LDA on r2SCAN+rVV10 geometries run on vacuum-separated Hf0.5Zr0.5O2 (111) slab containing 5 cation planes and constructed from the non-centrosymmetric orthorhombic structure (space group Pca2_1), polar axis c, Hf and Zr in alternate planes, with 1 × (O replaced by 2 Cl) on each face per 45 Å² cell (remark: not checked against measurements; includes the effect of the field from its faces' net charge; it may have no barrier to the lower form; only metastable) finished: slab excess energy over the bulk crystal and isolated HCl and H2O at 0 K, divided by the combined area of both faces = 0.886 J m⁻², energy above the monoclinic bulk (space group P21/c), with HCl and H2O referenced to the free molecules at 0 K = 294.3 meV per cation, reaction energy ΔEr of the pristine film with HCl, releasing H2O, per O replaced by 2 Cl (negative if favourable) = -1.995 eV
PBEsol on r2SCAN+rVV10 geometries run on vacuum-separated ZrO2 (111) slab containing 5 cation planes and constructed from the non-centrosymmetric orthorhombic structure (space group Pca2_1), polar axis c, 1×2 cell, with 1 × (F⁻ added on the positive face and O replaced by F on the negative face) per 92 Å² cell (remark: not checked against measurements; includes the effect of the field from its faces' net charge) finished: slab excess energy over the bulk crystal and isolated HF and H2O at 0 K, divided by the combined area of both faces = 1.001 J m⁻², energy above the monoclinic bulk (space group P21/c), with HF and H2O referenced to the free molecules at 0 K = 338.3 meV per cation, reaction energy per pair of surface charges added to the bare film, consuming HF and releasing H2O (negative = favorable) = -3.310 eV
one-shot HSE06 on r2SCAN+rVV10 orbitals and geometries run on vacuum-separated HfO2 (001) slab containing 6 cation planes and constructed from the non-centrosymmetric orthorhombic structure (space group Pca2_1), polar axis c, with 1 HF taken up on each face per 26 Å² cell, faces named by its polarization as cut (remark: not checked against measurements; the film left that phase as it relaxed, and what it became depends on the search) finished: surface excess energy per unit area relative to the parent crystal and gaseous HF at 0 K, averaged over both sides = 0.199 J m⁻², relative energy ΔE taking the bulk m-phase (P21/c) and isolated HF at 0 K as zero = 126.2 meV per cation